First-principles data

| compound | symmetry | system | method | nearest-neighbour distance dNN of C (neighbour: O), charge +3 [Å] | displacement of C from the lattice site in charge state +3 [Å] | nearest-neighbour distance dNN of C (neighbour: O), charge +2 [Å] | displacement of C from the lattice site in charge state +2 [Å] | nearest-neighbour distance dNN of C (neighbour: O), charge -1 [Å] | displacement of C from the lattice site in charge state -1 [Å] |
|---|---|---|---|---|---|---|---|---|---|
| Aurivillius-phase Ta₂Bi₂SrO₉ | Cmc2₁, No. 36 | C at the Ta position | DD-RSH-CAM | 1.26 | 1.22 | 1.27 | 1.24 | 1.24 | 1.27 |